DFT results

Compound	Space group	System	Method	Remark	Result
MnGa	Pm-3m	-	PBEsol	-	DOS near EF (about ±0.2 eV) 0.835 states/eV per atom; avg. Fermi velocity vF 3.117 10⁵ m/s; spin polarization around the Fermi energy -71.60 %; max. atomic spin moment ms 1.784 μ_B
NaLaSn2O6	Fm-3m	at 10 GPa	HSE06@PBE	-	computed lowest direct band-gap energy E_dir 4.208 eV
LaRhGe3	I4mm	+2% biaxial strain in the (001) plane	MS2	-	DOS near EF (about ±0.2 eV) 0.366 states/eV per atom
GeSb2Te4 (GST124)	-	atomically thin sheet, +0.75% biaxial strain in its plane	HSE06@PBE	doubtful	CBM depth below vacuum 4.03 eV
ψ-Au3In2	-	+2% biaxial strain in the (0001) plane, other dimensions held	PBEsol	-	computed band-gap energy 0.00 eV
InGaAlSb3	P1	P1 order with 56% unlike pairs	PET-OMAD-S (machine-learned potential)	-	average volume per atom 30.7 A^3/atom
SrHf2W2S6	P4/mmm	-	revPBE	doubtful: it includes the strain energy of another functional's geometry	formation enthalpy -0.96 eV per atom
VSnS4	-	atomically thin sheet	vdW-DF-cx	doubtful	spin polarization around the Fermi energy 62.08 %; max. atomic spin moment ms 0.822 μ_B
Ag3Cu4Al3	P3m1	+1.5% biaxial strain in the (0001) plane	r2SCAN	-	(0001) out-of-plane strain -1.292 %
Ba3Al3SiGe2	R32	+3% biaxial strain in the (0001) plane	PBE	-	(0001) out-of-plane strain -1.838 %
Pb3Ti2SnO9	Pm	-	r2SCAN0	-	computed band-gap energy 4.51 eV
GdWO4Cl	C2/m	-	PBE+U	-	average volume per atom 18.7 A^3/atom